Simulation summary

cobalt gold sulfide CoAuS2 (space group R-3m, rhombohedral), at a temperature of 300 K | r2SCAN | frequency at 50% cumulative lattice thermal conductivity: 100 1/cm | frequency at 90% cumulative lattice thermal conductivity: 226 1/cm